the gas-phase dissociative electron attachment e⁻ + HfCl2(NH2) → HfCl2 + NH2⁻
functional: CCSD(T)//ωB97X-D3(BJ)
remark: not checked against measurements; spin-contaminated
thermochemical threshold energy at 0 K: 3.76 eV

an O vacancy in amorphous InGaZnO4 of low density (4.75 g/cm³), mean over sites
functional: DD-PBE0
remark: a learned potential made the glass; not checked against measurements
transition level below conduction band (+2/0): 1.05 eV
transition level below conduction band (+2/0, after any downhill hop at each charge): 0.91 eV
transition level below conduction band (+2/0, with both charges kept at one site): 1.13 eV

Hf₀.₅Zr₀.₅O₂:Bi (Pca2₁, 12.5% cation-site substitution, 3.12% of O sites vacant for charge balance), zero stress, single Hf₁₄Zr₁₄Bi₄O₆₂ SQS, homogeneous polarization switching via Pbcm, O ions crossing the cation planes
functional: r²SCAN+rVV10
remark: this method missed its lab check; real films switch at far lower fields
intrinsic coercive field from the path's steepest slope (forward): 16.1 MV/cm
intrinsic coercive field from the path's steepest slope (backward): 14.3 MV/cm

reaction Rh(C2H4)2(acac)(g) + 3 H2O(g) → Rh(s) + 2 C2H4(g) + 5 CO(g) + 13/2 H2(g), acac: acetylacetonate
functional: optB88-vdW//rev-vdW-DF2
remark: this method missed its lab check, putting depositions too far uphill
electronic reaction energy: 7.95 eV
reaction free energy with each gas at 1 bar (200 °C): 0.03 eV
reaction free energy with each gas at 1 bar (300 °C): -1.28 eV
reaction free energy with each gas at 1 bar (400 °C): -2.59 eV

ZrO₂:Fe (Pca2₁, 18.8% cation-site substitution, 4.69% of O sites vacant for charge balance), zero stress, single Zr₂₆Fe₆O₆₁ SQS, homogeneous polarization switching via Pbcm, O ions crossing the cation planes
functional: r2SCAN
remark: the same calculation in r2SCAN+rVV10 missed its lab check; includes an atom's hop to another site; real films switch at far lower fields
intrinsic coercive field from the path's steepest slope (forward): 13.6 MV/cm
intrinsic coercive field from the path's steepest slope (backward): 13.7 MV/cm

H-terminated Si(110) (one H per top-layer Si atom), reaction Si-H* + MoO2Cl2 → Si-(MoO2Cl2·H)*, surface cell area 1.25 nm², p = 10 Pa
functional: transition-state theory on r²SCAN+rVV10
remark: this method missed its lab check on sticking probabilities; the product can fall back, so it assumes a further step that takes 1 s; with estimated vibrations
log10 of the net rate per site in s⁻¹, ignoring competing reactions (150 °C): -7.6
log10 of the net rate per site in s⁻¹, ignoring competing reactions (250 °C): -8.7
log10 of the net rate per site in s⁻¹, ignoring competing reactions (350 °C): -9.4
log10 of the net rate per site in s⁻¹, ignoring competing reactions (450 °C): -10.0

gas-phase reaction BBr3 + H2S → BBr2(SH) + HBr
functional: ωB97M(2)//PBE0-D3(BJ)
remark: not checked against measurements
reaction enthalpy at 298 K: -5.9 kJ/mol

O₂ interstitial in amorphous In-Ga oxide with a cation ratio of In:Ga = 3:1, at a site beside a void where it rests at charge 0 as a triplet O2 molecule, with O bonded to In at 2.57 Å, and O bonded to In at 2.47 Å, Fermi level at the conduction band minimum, against O2 gas
functional: HISS
remark: a learned potential made the glass; not checked against measurements, and a related check on crystals missed; without dispersion; one site in one model
formation energy (charge 0): 1.61 eV
formation energy (charge -1): 0.31 eV
formation energy (charge -2): -0.64 eV